Simulation summary

1. RhSi [Pnma], free-standing wire, 0.84 nm across and running along [001],, 26 atoms per repeat, as Rh13Si13, 300 K, current along the wire: r2SCAN meta-GGA (remark: not checked against measurements; partly reconstructed from the ideal cut) ballistic conductance at E − E_F = -0.2 eV 2.60 G₀, ballistic conductance at E − E_F = -0.1 eV 3.23 G₀, ballistic conductance at E − E_F = +0.1 eV 2.22 G₀, ballistic conductance at E − E_F = +0.2 eV 1.15 G₀
2. Pd₂Al₃ [P-3m1], free-standing wire, 0.76 nm across and running along [2-1-10],, 12 atoms per repeat, as Al7Pd5, 300 K, current along the wire: PBEsol on rescaled r2SCAN geometries (remark: not checked against measurements; partly reconstructed from the ideal cut) G_ball 3.40 G₀, area-normalized ballistic conductance 0.586 ×10¹⁵ S/m², specific ballistic conductance (G/A) divided by its bulk value 1.05, bulk-normalized conductivity (CRTA, same τ as bulk) 0.623
3. Ta₂N [P-3m1], free-standing wire, 1.08 nm across and running along [2-1-10],, 21 atoms per repeat, as Ta14N7, 300 K, current along the wire: PBEsol on rescaled r2SCAN geometries (remark: not checked against measurements) G_ball 5.32 G₀, area-normalized ballistic conductance 0.456 ×10¹⁵ S/m², specific ballistic conductance (G/A) divided by its bulk value 0.659, bulk-normalized conductivity (CRTA, same τ as bulk) 0.274, G↑/(G↑ + G↓) in the ballistic limit (↑ = majority spin) 51 %
4. ZrN [Fm-3m], free-standing wire, 0.62 nm across and running along [111],, 20 atoms per repeat, as Zr10N10, 300 K, current along the wire: RPBE on rescaled r2SCAN geometries (remark: not checked against measurements; gapped, so only thermal carriers conduct and the value is very unsure) G_ball 0.185 G₀, area-normalized ballistic conductance 0.0466 ×10¹⁵ S/m², specific ballistic conductance (G/A) divided by its bulk value 0.0407, G↑/(G↑ + G↓) in the ballistic limit (↑ = majority spin) 89 %
5. Al₃Hf [I4/mmm], free-standing wire, 1.28 nm across and running along [110],, D022 structure, 42 atoms per repeat, as Al31Hf11, 300 K, current along the wire: RPBE on rescaled r2SCAN geometries (remark: not checked against measurements) ballistic conductance at E − E_F = -0.2 eV 5.08 G₀, ballistic conductance at E − E_F = -0.1 eV 5.28 G₀, ballistic conductance at E − E_F = +0.1 eV 6.29 G₀, ballistic conductance at E − E_F = +0.2 eV 7.25 G₀